Calculated properties

[DFT-PBEsol] orthorhombic ordered AlP0.5As0.25Sb0.25 in #25: hole effective mass (harmonic mean over directions) = 0.360 m0, polycrystalline shear modulus in the Voigt-Reuss-Hill approximation = 38.90 GPa, VRH Young's modulus = 99.10 GPa